Calculated properties

* rhombohedral aluminum fluoride, at 6 GPa: PBE (remark: doubtful) directional harmonic mean hole mass ⟨1/mh*⟩⁻¹ 4.429 m_e
* titanium dioxide (TiO2) (space group C2/c, no. 15): PBE theoretical minimum vertical band gap 3.568 eV [measured: TiO2 (anatase, I41/amd): smallest direct gap = 3.5 eV]
* H2NiO2 (space group P-3m1, no. 164), +1.5% biaxial strain in the (0001) plane: vdW-DF-C09 net magnetization 0.40 μB per atom
* FeNiO6Si2 (space group R-3, no. 148), -1% biaxial strain in the (0001) plane: PBE εzz (z normal to the (0001) plane) 0.950 %
* Hf2KO6Sc (space group P4/mmm, no. 123): PBEsol theoretical energy band gap 1.80 eV
* IrPtRuW (space group Pmm2, no. 25): r2SCAN mass per unit volume 19.07 g/cm^3, avg. NN distance rNN 2.705 Å, unit-cell parameter a 2.761 Å, lattice parameter b 4.400 Å, unit cell dimension c 4.818 Å, average nearest-neighbor distance at the 12-coordinate Ru site 2.739 Å
* KNiFeAs2 (space group I-4m2): PBE average DOS within approximately ±0.2 eV of the Fermi level 0.510 states/eV per atom
* hafnium titanate (HfTiO4) (space group R-3m, no. 166), at 20 GPa: MACE-MPA-0 (machine-learned potential) volume 9.4 Å3/atom
* germanium difluoride (GeF2) (space group P212121, no. 19), +4.5% uniaxial strain along [001]: PBE theoretical energy band gap 4.11 eV
* Zr4MgGeC2 (space group P-6m2): PBE E_f -0.70 eV per atom
* O6Pb2SnTi (space group I4/m, no. 87): PBE volume 13.1 Å3/atom
* La2NiAlO6 (space group P4/mmm): PBE (remark: doubtful: it includes the strain energy of another functional's geometry) E_f -2.72 eV per atom